{"formula": "orthorhombic IrCr₂", "sg": "Cmcm", "case": "+3.38% shear strain between [100] and [010]", "xc": "PET-OMat-S (machine-learned potential)", "energy relative to the unstrained structure [meV atom⁻¹]": 5.527, "shear stress [GPa]": 4.080}
{"formula": "monoclinic Cu₂CaSeS", "sg": "C2/m", "xc": "r2SCAN-L", "remark": "doubtful: it includes the strain energy of another functional's geometry", "enthalpy of formation [eV atom⁻¹]": -0.98}